Relaxed structures from a DFT study of Sb on Ge's site next to a vacancy of Ge in Ge (Fd-3m)

They can include metastable forms and reference structures, such as a clean host or a free molecule. Learned potentials proposed many of the starting structures, and made any amorphous part.

A periodic cell (Ge254Sb, charge -1, net moment 2 μB), relaxed in r2SCAN:
255
Lattice="-11.352 11.352 11.352 11.352 -11.352 11.352 11.352 11.352 -11.352" pbc="T T T"
Ge 9.926 12.771 -9.927
Ge 11.351 11.35 -8.515
Ge 8.498 14.177 -8.499
Ge 7.094 7.093 -7.095
Ge 12.771 7.095 -7.093
Ge 9.932 9.933 -7.095
Ge 7.057 12.784 -7.058
Ge 5.688 8.527 -5.689
Ge 11.351 8.513 -5.678
Ge 8.498 11.338 -5.686
Ge 5.516 13.966 -5.518
Ge 7.093 4.26 -4.256
Ge 12.771 4.256 -4.257
Ge 4.261 7.116 -4.262
Ge 9.928 7.098 -4.257
Ge 12.767 9.934 -4.256
Ge 9.911 12.766 -4.262
Ge 7.032 15.535 -4.287
Ge 4.255 18.431 -4.256
Ge 7.058 9.966 -4.237
Ge 5.506 11.514 -3.081
Sb 3.078 13.959 -3.079
Ge 8.5 8.525 -2.852
Ge 2.837 2.839 -2.838
Ge 8.514 2.838 -2.839
Ge 14.19 2.837 -2.837
Ge 5.671 5.684 -2.844
Ge 11.35 5.677 -2.84
Ge 17.027 5.673 -2.838
Ge 2.838 8.535 -2.839
Ge 11.342 11.355 -2.844
Ge 8.491 14.187 -2.838
Ge 4.292 9.995 -1.498
Ge 7.027 12.735 -1.499
Ge 1.418 1.419 -1.419
Ge 7.1 1.418 -1.416
Ge 12.774 1.417 -1.415
Ge 18.445 1.42 -1.416
Ge 4.258 4.261 -1.423
Ge 9.933 4.257 -1.419
Ge 15.61 4.253 -1.415
Ge 1.425 7.1 -1.426
Ge 7.092 7.105 -1.426
Ge 12.769 7.094 -1.419
Ge 9.92 9.935 -1.427
Ge 1.394 12.763 -1.395
Ge 4.263 15.639 -1.389
Ge 1.416 18.454 -1.417
Ge 8.524 0 0.008
Ge 14.195 0.003 0.009
Ge 19.866 -0.002 0
Ge -0.003 2.836 0.002
Ge 5.675 2.838 -0.003
Ge 11.354 2.838 0.003
Ge 17.023 2.832 0.008
Ge 2.837 5.678 -0.003
Ge 8.51 5.68 -0.006
Ge 14.189 5.673 0.003
Ge 0.002 8.511 -0.003
Ge 5.665 8.543 -0.033
Ge 11.346 8.517 -0.006
Ge 2.847 11.336 -0.019
Ge 8.482 11.362 -0.034
Ge -0.009 14.198 0.008
Ge 5.691 14.182 -0.018
Ge 2.829 17.04 0.012
Ge -0.002 19.869 0.001
Ge 1.419 -1.416 1.419
Ge 7.099 -1.42 1.42
Ge 12.778 -1.417 1.431
Ge 18.446 -1.419 1.419
Ge 4.258 1.419 1.418
Ge 9.951 1.416 1.434
Ge 15.613 1.414 1.44
Ge 18.443 4.249 1.43
Ge 1.417 4.257 1.418
Ge 7.095 4.258 1.414
Ge 12.777 4.25 1.425
Ge -1.42 7.092 1.419
Ge 4.259 7.108 1.401
Ge 9.932 7.095 1.415
Ge 15.61 7.078 1.432
Ge 1.425 9.93 1.414
Ge 7.09 9.936 1.403
Ge 12.769 9.933 1.413
Ge -1.424 12.77 1.423
Ge 4.255 12.771 1.402
Ge 9.917 12.768 1.4
Ge 1.417 15.611 1.426
Ge 7.098 15.603 1.415
Ge -1.421 18.447 1.42
Ge 2.838 -2.833 2.843
Ge 8.521 -2.835 2.841
Ge 5.678 0 2.838
Ge 2.837 2.836 2.837
Ge 8.515 2.837 2.834
Ge -0.006 5.67 2.841
Ge 5.676 5.683 2.828
Ge 11.353 5.674 2.835
Ge -2.841 8.506 2.84
Ge 2.838 8.51 2.836
Ge 8.51 8.517 2.83
Ge 0.002 11.348 2.833
Ge 5.673 11.354 2.827
Ge 11.343 11.352 2.827
Ge -2.842 14.189 2.841
Ge 2.842 14.185 2.833
Ge -0.002 17.029 2.841
Ge -2.838 19.864 2.837
Ge 14.203 -2.827 2.85
Ge 11.386 0.01 2.869
Ge 17.037 -0.015 2.853
Ge 14.189 2.835 2.86
Ge 17.018 5.644 2.867
Ge 7.098 -4.257 4.255
Ge 12.777 -4.247 4.259
Ge 4.257 -1.416 4.26
Ge 9.948 -1.416 4.261
Ge 15.588 -1.386 4.293
Ge 1.415 1.42 4.258
Ge 7.099 1.417 4.257
Ge 12.851 1.383 4.325
Ge -1.431 4.249 4.26
Ge 15.638 4.183 4.318
Ge 4.257 4.259 4.251
Ge 9.936 4.251 4.253
Ge -4.262 7.08 4.261
Ge 1.417 7.09 4.256
Ge 7.096 7.095 4.253
Ge 12.775 7.093 4.252
Ge -1.42 9.929 4.255
Ge 4.258 9.932 4.252
Ge 9.931 9.932 4.252
Ge -4.26 12.77 4.259
Ge 1.42 12.768 4.254
Ge 7.094 12.769 4.252
Ge -1.42 15.607 4.259
Ge 4.258 15.607 4.254
Ge 8.523 -5.669 5.676
Ge 14.195 -5.667 5.68
Ge 5.678 -2.838 5.675
Ge 11.384 -2.809 5.686
Ge 2.836 0.001 5.677
Ge 8.524 0.002 5.678
Ge -0.009 2.832 5.68
Ge 5.678 2.838 5.672
Ge 11.369 2.83 5.66
Ge -2.868 5.644 5.685
Ge 2.837 5.673 5.676
Ge 8.517 5.673 5.672
Ge 14.194 5.661 5.661
Ge -5.679 8.504 5.678
Ge -0.008 8.504 5.675
Ge 5.676 8.513 5.673
Ge 11.353 8.511 5.672
Ge -2.838 11.35 5.675
Ge 2.837 11.348 5.673
Ge 8.513 11.352 5.673
Ge -5.678 14.191 5.677
Ge 0.002 14.187 5.674
Ge 5.679 14.19 5.673
Ge -2.837 17.027 5.674
Ge 2.84 17.025 5.675
Ge 14.434 0.163 5.845
Ge 7.1 -7.093 7.094
Ge 12.774 -7.091 7.093
Ge 4.258 -4.258 7.095
Ge 9.95 -4.243 7.092
Ge 7.099 -1.42 7.093
Ge 12.849 -1.356 7.058
Ge 4.257 1.419 7.095
Ge 9.949 1.42 7.096
Ge 1.414 4.253 7.093
Ge 7.097 4.255 7.093
Ge 12.741 4.287 7.088
Ge -1.434 7.078 7.093
Ge 4.257 7.094 7.093
Ge 9.926 7.101 7.094
Ge -4.257 9.928 7.093
Ge 1.416 9.927 7.094
Ge 7.091 9.936 7.094
Ge -7.096 12.771 7.095
Ge -1.419 12.769 7.095
Ge 4.256 12.771 7.095
Ge 8.514 -8.516 8.514
Ge 11.354 -5.674 8.514
Ge 2.837 -2.839 8.513
Ge 8.516 -2.842 8.513
Ge 5.678 -0.004 8.514
Ge 11.37 -0.016 8.504
Ge 2.836 2.837 8.513
Ge 8.519 2.833 8.509
Ge -5.662 5.661 8.509
Ge -0.004 5.673 8.514
Ge 5.677 5.673 8.511
Ge 11.339 5.688 8.522
Ge -8.51 8.509 8.509
Ge -2.834 8.513 8.514
Ge 2.839 8.513 8.514
Ge 8.509 8.518 8.513
Ge -5.673 11.349 8.514
Ge 0.003 11.353 8.514
Ge 5.674 11.353 8.515
Ge 9.933 -7.095 9.934
Ge 7.095 -4.262 9.934
Ge 4.257 -1.424 9.935
Ge 9.937 -1.422 9.926
Ge 1.414 1.417 9.929
Ge 7.097 1.416 9.931
Ge -1.426 4.25 9.926
Ge 4.256 4.256 9.932
Ge 9.925 4.259 9.934
Ge -4.253 7.093 9.928
Ge 1.418 7.094 9.934
Ge 7.092 7.095 9.932
Ge -7.094 9.93 9.931
Ge -1.414 9.933 9.934
Ge 4.255 9.934 9.936
Ge 9.932 9.935 9.932
Ge 2.837 0.001 11.348
Ge 8.518 -0.004 11.349
Ge -0.004 2.838 11.349
Ge 5.677 2.835 11.349
Ge -2.836 5.674 11.35
Ge -5.673 8.511 11.35
Ge -8.512 11.351 11.35
Ge 8.51 -5.682 11.357
Ge 5.676 -2.848 11.359
Ge 2.839 5.676 11.353
Ge 8.51 5.677 11.353
Ge 0.005 8.517 11.357
Ge 5.677 8.513 11.352
Ge 7.096 -1.423 12.771
Ge 4.256 1.417 12.77
Ge 1.418 4.257 12.77
Ge 7.092 4.255 12.771
Ge -7.095 7.101 12.777
Ge -1.416 7.095 12.771
Ge 4.256 7.098 12.775
Ge 2.837 -2.839 14.185
Ge 5.676 -0.002 14.189
Ge -2.835 2.837 14.188
Ge 2.838 2.838 14.189
Ge -5.673 5.673 14.186
Ge 0.005 5.68 14.193
Ge 5.677 5.675 14.188
Ge 4.258 -1.424 15.608
Ge 1.415 1.418 15.603
Ge -1.415 4.258 15.608
Ge 4.255 4.26 15.61
Ge 2.837 -0.002 17.024
Ge 0.002 2.838 17.028
Ge 1.42 -1.422 18.445
Ge -1.419 1.419 18.445
Ge 0.001 -0.001 19.863

A periodic cell (Ge254Sb, charge -1), relaxed in r2SCAN:
255
Lattice="-11.352 11.352 11.352 11.352 -11.352 11.352 11.352 11.352 -11.352" pbc="T T T"
Ge 12.764 9.932 -9.914
Ge 11.348 11.345 -8.475
Ge 8.509 14.183 -8.473
Ge 8.53 8.563 -8.446
Ge 7.101 7.104 -7.081
Ge 9.924 10.018 -6.962
Ge 7.186 12.76 -6.958
Ge 8.519 5.678 -5.667
Ge 5.686 8.523 -5.662
Ge 11.378 8.514 -5.67
Ge 5.682 14.214 -5.665
Ge 8.678 11.506 -5.337
Ge 12.773 4.256 -4.255
Ge 4.259 7.096 -4.254
Ge 9.933 7.109 -4.252
Ge 15.619 7.081 -4.256
Ge 4.273 12.769 -4.252
Ge 7.112 9.95 -4.236
Ge 12.755 9.935 -4.21
Ge 7.101 15.591 -4.202
Ge 11.123 11.445 -3.136
Ge 8.619 13.96 -3.134
Ge 14.193 2.835 -2.836
Ge 19.868 2.832 -2.834
Ge 5.67 5.667 -2.835
Ge 11.35 5.678 -2.842
Ge 17.037 5.664 -2.836
Ge 8.501 8.507 -2.813
Ge 14.201 8.5 -2.846
Ge 5.672 11.341 -2.812
Ge 2.842 14.188 -2.841
Ge 5.663 17.039 -2.845
Ge 9.965 9.972 -1.489
Ge 7.135 12.811 -1.489
Ge 1.413 1.416 -1.41
Ge 12.783 1.418 -1.407
Ge 18.451 1.415 -1.408
Ge 4.251 4.25 -1.417
Ge 9.934 4.256 -1.423
Ge 15.612 4.252 -1.413
Ge 7.09 7.079 -1.414
Ge 12.773 7.096 -1.422
Ge 4.243 9.928 -1.415
Ge 4.259 15.611 -1.421
Ge 1.415 18.449 -1.413
Ge 8.51 11.351 -0.056
Ge 2.832 -0.002 0.013
Ge 14.21 0 0.023
Ge 19.872 0.005 0.021
Ge -0.005 2.832 0.016
Ge 5.677 2.835 0
Ge 11.35 2.836 -0.001
Ge 17.031 2.835 0.012
Ge 2.836 5.673 0.004
Ge 8.513 5.668 0.003
Ge 14.187 5.674 -0.002
Ge -0.002 8.513 0.001
Ge 5.673 8.51 -0.002
Ge 11.339 8.528 -0.031
Ge 2.832 11.35 0.003
Ge 0 14.187 -0.001
Ge 5.69 14.176 -0.03
Ge 2.837 17.024 -0.002
Ge -0.002 19.868 0.011
Ge 12.774 -1.419 1.425
Ge 4.261 1.417 1.422
Ge 9.933 1.416 1.419
Ge 18.447 4.248 1.439
Ge 1.419 4.256 1.427
Ge 7.099 4.251 1.421
Ge 12.769 4.255 1.418
Ge -1.42 7.097 1.424
Ge 4.258 7.095 1.419
Ge 9.936 7.101 1.403
Ge 15.606 7.094 1.418
Ge 1.415 9.935 1.42
Ge 7.105 9.942 1.393
Ge 12.762 9.936 1.393
Ge -1.421 12.77 1.419
Ge 4.263 12.773 1.404
Ge 9.925 12.763 1.38
Ge 1.418 15.605 1.417
Ge 7.098 15.6 1.394
Ge 4.258 18.443 1.418
Ge 18.46 -1.408 1.454
Ge -1.416 1.42 1.452
Ge 15.639 1.418 1.459
Ge -1.418 18.474 1.458
Ge 14.195 -2.837 2.843
Ge 5.679 -0.006 2.84
Ge 11.351 -0.001 2.841
Ge 2.85 2.844 2.843
Ge 8.514 2.833 2.841
Ge 14.187 2.839 2.842
Ge 0.008 5.685 2.846
Ge 5.684 5.679 2.835
Ge 11.349 5.68 2.831
Ge 17.022 5.676 2.844
Ge 2.842 8.521 2.835
Ge 8.515 8.52 2.822
Ge 14.181 8.52 2.825
Ge -0.004 11.351 2.841
Ge 5.682 11.352 2.822
Ge 11.345 11.357 2.814
Ge -2.838 14.188 2.841
Ge 2.842 14.185 2.832
Ge 8.519 14.183 2.815
Ge 0.003 17.022 2.84
Ge 5.683 17.018 2.826
Ge 2.841 19.858 2.842
Ge 17.081 0.014 2.909
Ge 9.932 -1.431 4.248
Ge 7.103 7.102 4.25
Ge 4.265 9.94 4.25
Ge 9.934 9.937 4.244
Ge 7.1 12.771 4.244
Ge 4.267 -1.429 4.26
Ge 15.619 -1.415 4.272
Ge 1.453 1.411 4.258
Ge 7.096 1.415 4.26
Ge 12.772 1.416 4.261
Ge -1.428 4.289 4.261
Ge 4.273 4.262 4.256
Ge 9.933 4.258 4.255
Ge 15.603 4.255 4.261
Ge 1.425 7.11 4.257
Ge 12.766 7.099 4.251
Ge -1.422 9.933 4.26
Ge 1.421 12.77 4.255
Ge -1.421 15.608 4.261
Ge 4.262 15.602 4.251
Ge 1.421 18.436 4.258
Ge 5.684 -2.852 5.674
Ge 11.35 -2.846 5.672
Ge 2.837 -0.037 5.685
Ge 8.513 -0.008 5.676
Ge 14.193 0.004 5.686
Ge 5.677 2.833 5.682
Ge 11.352 2.839 5.676
Ge -2.875 5.672 5.69
Ge 2.864 5.701 5.662
Ge 8.515 5.679 5.674
Ge 14.185 5.682 5.674
Ge -0.004 8.514 5.683
Ge 5.689 8.525 5.672
Ge 11.348 8.519 5.67
Ge -2.846 11.35 5.675
Ge 2.842 11.352 5.674
Ge 8.52 11.356 5.668
Ge 0.002 14.188 5.676
Ge 5.682 14.184 5.671
Ge 2.846 17.02 5.673
Sb -0.214 2.62 5.954
Ge 9.932 -4.265 7.094
Ge 7.095 -1.425 7.097
Ge 12.77 -1.424 7.091
Ge 4.248 1.414 7.09
Ge 9.933 1.419 7.096
Ge 1.471 4.31 7.106
Ge 7.097 4.26 7.095
Ge 12.771 4.257 7.097
Ge -1.423 7.085 7.091
Ge 4.274 7.11 7.096
Ge 9.933 7.098 7.095
Ge 15.595 7.105 7.097
Ge -4.262 9.931 7.097
Ge 1.423 9.934 7.096
Ge 7.104 9.941 7.095
Ge 12.762 9.939 7.095
Ge -1.418 12.77 7.095
Ge 4.262 12.77 7.095
Ge -4.261 15.607 7.091
Ge 7.101 15.6 7.095
Ge 11.347 -5.684 8.517
Ge 8.514 -2.845 8.516
Ge 14.183 -2.845 8.517
Ge 5.671 -0.001 8.511
Ge 11.352 -0.003 8.512
Ge 2.824 2.826 8.521
Ge 8.513 2.843 8.52
Ge -0.013 5.661 8.524
Ge 5.675 5.676 8.518
Ge 11.35 5.678 8.516
Ge -2.839 8.508 8.511
Ge 2.839 8.512 8.518
Ge 8.515 8.517 8.518
Ge 14.178 8.522 8.515
Ge 0.006 11.35 8.52
Ge -5.682 11.351 8.516
Ge 5.681 11.352 8.518
Ge 11.346 11.353 8.518
Ge -2.84 14.188 8.512
Ge 1.307 1.367 9.804
Ge -1.478 4.151 9.809
Ge 9.931 -7.102 9.942
Ge 7.096 -4.265 9.939
Ge 12.766 -4.263 9.935
Ge 4.251 -1.424 9.927
Ge 9.932 -1.421 9.932
Ge 7.093 1.418 9.931
Ge 12.772 1.418 9.929
Ge 4.256 4.249 9.933
Ge 9.933 4.267 9.945
Ge -4.262 7.089 9.928
Ge 1.412 7.094 9.934
Ge 7.097 7.1 9.943
Ge -7.102 9.933 9.939
Ge -1.419 9.93 9.931
Ge 4.263 9.934 9.943
Ge 9.93 9.935 9.944
Ge -4.257 12.769 9.932
Ge 2.785 0.008 11.285
Ge -0.023 2.819 11.282
Ge -2.83 5.627 11.289
Ge 2.834 5.671 11.347
Ge 8.514 -5.684 11.366
Ge 5.673 -2.839 11.351
Ge 8.512 0 11.35
Ge 5.675 2.837 11.353
Ge 8.515 5.694 11.374
Ge -5.675 8.511 11.351
Ge 0 8.513 11.354
Ge 5.684 8.521 11.371
Ge -2.837 11.349 11.35
Ge 4.226 1.413 12.734
Ge 1.4 4.237 12.732
Ge -1.425 7.066 12.737
Ge 7.092 -1.419 12.768
Ge 7.096 4.259 12.777
Ge 4.258 7.095 12.774
Ge -4.255 9.929 12.768
Ge 8.508 -2.837 14.193
Ge 5.656 0 14.171
Ge 2.826 2.835 14.167
Ge -0.003 5.663 14.168
Ge 5.679 5.68 14.195
Ge -2.837 8.495 14.172
Ge 7.087 -4.25 15.613
Ge 4.246 -1.415 15.602
Ge 1.412 1.417 15.595
Ge 7.083 1.417 15.599
Ge -1.42 4.249 15.595
Ge 4.25 4.254 15.599
Ge -4.252 7.084 15.602
Ge 1.417 7.086 15.599
Ge 5.663 -2.832 17.026
Ge 2.828 0.003 17.022
Ge 0 2.837 17.02
Ge 5.669 2.835 17.023
Ge -2.833 5.666 17.022
Ge 2.837 5.674 17.025
Ge -1.417 1.421 18.446
Ge 4.25 1.416 18.446
Ge 1.417 4.254 18.446
Ge 2.831 2.832 19.869

A periodic cell (Ge254Sb, net moment 1 μB), relaxed in r2SCAN:
255
Lattice="-11.352 11.352 11.352 11.352 -11.352 11.352 11.352 11.352 -11.352" pbc="T T T"
Ge 9.922 12.772 -9.923
Ge 11.347 11.354 -8.511
Ge 8.497 14.187 -8.497
Ge 12.771 7.097 -7.092
Ge 9.93 9.932 -7.095
Ge 7.056 12.786 -7.057
Ge 14.191 5.676 -5.677
Ge 5.701 8.484 -5.701
Ge 11.349 8.514 -5.676
Ge 8.497 11.34 -5.686
Ge 5.556 14.063 -5.556
Ge 7.096 4.253 -4.255
Ge 12.771 4.258 -4.258
Ge 4.26 7.099 -4.26
Ge 9.927 7.095 -4.261
Ge 7.061 9.938 -4.264
Ge 12.766 9.933 -4.254
Ge 9.911 12.768 -4.264
Ge 7.053 15.583 -4.284
Ge 5.452 11.417 -3.118
Sb 3.085 13.995 -3.086
Ge 8.482 14.19 -2.854
Ge 2.835 2.836 -2.836
Ge 8.519 2.835 -2.835
Ge 14.19 2.841 -2.835
Ge 19.86 2.834 -2.836
Ge 5.672 5.672 -2.842
Ge 11.35 5.677 -2.837
Ge 17.026 5.675 -2.837
Ge 2.823 8.493 -2.824
Ge 8.5 8.515 -2.846
Ge 11.341 11.357 -2.846
Ge 6.969 12.75 -1.555
Ge 4.263 9.961 -1.484
Ge 1.415 1.419 -1.415
Ge 7.111 1.42 -1.404
Ge 12.777 1.42 -1.413
Ge 18.441 1.42 -1.414
Ge 4.258 4.253 -1.418
Ge 9.936 4.256 -1.415
Ge 15.609 4.257 -1.414
Ge 1.411 7.073 -1.412
Ge 7.09 7.095 -1.426
Ge 12.767 7.095 -1.418
Ge 9.914 9.939 -1.434
Ge 1.404 12.768 -1.405
Ge 4.26 15.667 -1.387
Ge 1.413 18.471 -1.414
Ge 8.444 11.36 -0.071
Ge 2.838 0.003 0.003
Ge 8.54 0.002 0.026
Ge 14.197 0.005 0.01
Ge 19.862 0.002 0.004
Ge -0.007 2.836 0.006
Ge 5.678 2.835 0.003
Ge 11.361 2.838 0.01
Ge 17.023 2.836 0.01
Ge 2.835 5.665 0.006
Ge 8.513 5.675 -0.001
Ge 14.19 5.675 0.008
Ge 0 8.507 -0.001
Ge 5.669 8.528 -0.028
Ge 11.342 8.519 -0.007
Ge 2.841 11.337 -0.018
Ge -0.002 14.204 0.001
Ge 5.672 14.185 -0.029
Ge 2.821 17.057 0.015
Ge -0.006 19.879 0.005
Ge 1.417 -1.411 1.424
Ge 7.103 -1.413 1.427
Ge 12.785 -1.413 1.438
Ge 18.447 -1.42 1.422
Ge 4.258 1.42 1.423
Ge 15.616 1.416 1.44
Ge 1.415 4.25 1.426
Ge 7.097 4.256 1.419
Ge 12.778 4.251 1.434
Ge 18.441 4.256 1.429
Ge -1.422 7.093 1.421
Ge 4.253 7.102 1.404
Ge 9.93 7.098 1.415
Ge 1.421 9.928 1.415
Ge 7.082 9.94 1.398
Ge -1.417 12.772 1.416
Ge 4.251 12.772 1.401
Ge 9.891 12.773 1.376
Ge 1.418 15.616 1.424
Ge 7.094 15.604 1.407
Ge -1.419 18.448 1.418
Ge 9.976 1.421 1.46
Ge 2.835 -2.828 2.846
Ge 8.524 -2.833 2.843
Ge 5.678 0.003 2.843
Ge 2.836 2.834 2.843
Ge 8.522 2.837 2.843
Ge -0.004 5.673 2.841
Ge 5.677 5.681 2.831
Ge 11.356 5.678 2.839
Ge -2.837 8.519 2.836
Ge 2.838 8.511 2.836
Ge 8.508 8.519 2.828
Ge 0.005 11.353 2.831
Ge 5.669 11.356 2.827
Ge 11.326 11.353 2.811
Ge -2.837 14.189 2.836
Ge 2.842 14.189 2.831
Ge 8.508 14.189 2.83
Ge -0.001 17.03 2.841
Ge -2.837 19.86 2.837
Ge 14.197 -2.837 2.851
Ge 11.422 0.008 2.908
Ge 17.037 -0.012 2.854
Ge 14.205 2.838 2.87
Ge 17.028 5.673 2.853
Ge 12.77 7.11 4.25
Ge 9.924 9.939 4.249
Ge -4.245 18.418 4.245
Ge 7.099 -4.256 4.255
Ge 12.777 -4.257 4.262
Ge 4.257 -1.413 4.264
Ge 9.953 -1.412 4.27
Ge 15.615 -1.414 4.29
Ge 1.413 1.42 4.263
Ge 7.1 1.419 4.261
Ge 15.636 4.232 4.299
Ge -1.43 4.256 4.262
Ge 4.255 4.26 4.254
Ge 9.944 4.252 4.258
Ge -4.258 7.101 4.258
Ge 1.417 7.093 4.257
Ge 7.096 7.096 4.252
Ge -1.416 9.936 4.255
Ge 4.259 9.932 4.252
Ge -4.256 12.771 4.256
Ge 1.424 12.769 4.253
Ge 7.09 12.771 4.251
Ge -1.413 15.601 4.256
Ge 4.258 15.61 4.254
Ge 12.906 1.398 4.383
Ge 8.52 -5.671 5.674
Ge 14.194 -5.68 5.68
Ge 5.677 -2.838 5.675
Ge 11.379 -2.824 5.682
Ge 2.835 0.003 5.681
Ge 8.524 0.004 5.682
Ge -0.01 2.836 5.681
Ge 5.678 2.841 5.674
Ge 11.38 2.833 5.679
Ge -2.854 5.673 5.675
Ge 2.837 5.675 5.677
Ge 8.522 5.675 5.676
Ge 14.191 5.686 5.661
Ge -5.678 8.519 5.677
Ge -0.001 8.514 5.674
Ge 5.677 8.514 5.675
Ge 11.348 8.521 5.672
Ge -2.835 11.355 5.675
Ge 2.841 11.351 5.673
Ge 8.508 11.355 5.673
Ge -5.676 14.188 5.675
Ge 0.007 14.185 5.674
Ge 5.677 14.193 5.673
Ge -2.83 17.014 5.674
Ge 14.47 0.065 5.9
Ge 7.098 -7.092 7.096
Ge 4.257 -4.257 7.095
Ge 9.947 -4.25 7.098
Ge 7.099 -1.42 7.092
Ge 12.835 -1.391 7.088
Ge 4.256 1.423 7.096
Ge 9.951 1.42 7.1
Ge 1.414 4.257 7.094
Ge 7.098 4.258 7.094
Ge 12.738 4.315 7.091
Ge -7.097 7.1 7.096
Ge -1.425 7.095 7.096
Ge 4.256 7.095 7.094
Ge 9.923 7.111 7.094
Ge -4.254 9.938 7.095
Ge 1.42 9.933 7.096
Ge 7.088 9.939 7.094
Ge -7.096 12.772 7.096
Ge -1.414 12.771 7.095
Ge 4.256 12.775 7.095
Ge 9.928 12.771 7.094
Ge 11.346 -5.687 8.516
Ge 2.837 -2.838 8.514
Ge 8.516 -2.841 8.513
Ge 5.678 -0.001 8.51
Ge 11.369 -0.015 8.51
Ge 2.835 2.841 8.514
Ge 8.52 2.837 8.51
Ge -5.662 5.686 8.512
Ge -0.008 5.675 8.513
Ge 5.677 5.676 8.513
Ge 11.336 5.705 8.53
Ge -8.512 8.523 8.512
Ge -2.83 8.524 8.516
Ge 2.837 8.514 8.515
Ge 8.505 8.524 8.516
Ge -5.668 11.354 8.52
Ge 0.007 11.356 8.516
Ge 5.67 11.355 8.517
Ge 9.925 -7.102 9.937
Ge 7.094 -4.259 9.934
Ge 4.256 -1.419 9.932
Ge 9.937 -1.424 9.93
Ge 1.412 1.42 9.927
Ge 7.098 1.417 9.927
Ge -1.434 4.251 9.925
Ge 4.257 4.258 9.932
Ge 9.927 4.264 9.933
Ge -4.25 7.11 9.933
Ge 1.417 7.095 9.936
Ge 7.092 7.097 9.933
Ge -7.093 9.94 9.936
Ge -1.408 9.941 9.94
Ge 4.254 9.933 9.938
Ge 9.928 9.941 9.934
Ge 2.835 0.004 11.345
Ge 8.52 0.001 11.347
Ge -0.011 2.838 11.343
Ge 5.677 2.833 11.345
Ge -2.84 5.678 11.347
Ge 8.51 -5.679 11.356
Ge 5.678 -2.838 11.353
Ge 2.837 5.677 11.353
Ge 8.511 5.679 11.353
Ge -5.673 8.521 11.355
Ge 0.006 8.519 11.361
Ge 5.676 8.514 11.354
Ge 4.256 -4.257 12.776
Ge 1.411 -1.411 12.76
Ge 7.097 -1.416 12.768
Ge 4.256 1.419 12.766
Ge 7.095 4.249 12.764
Ge 1.415 4.256 12.767
Ge -7.095 7.111 12.78
Ge -1.416 7.098 12.773
Ge 4.26 7.095 12.777
Ge 2.835 -2.828 14.182
Ge 5.677 0.003 14.186
Ge 2.835 2.835 14.185
Ge -5.676 5.675 14.182
Ge 0.001 5.675 14.19
Ge 5.678 5.662 14.182
Ge 4.257 -1.414 15.605
Ge 1.403 1.42 15.593
Ge -1.42 4.256 15.606
Ge 4.254 4.253 15.607
Ge 2.831 0.002 17.02
Ge -0.004 2.835 17.025
Ge 1.416 -1.412 18.445
Ge 1.418 4.253 18.445
Ge -0.003 0.003 19.866
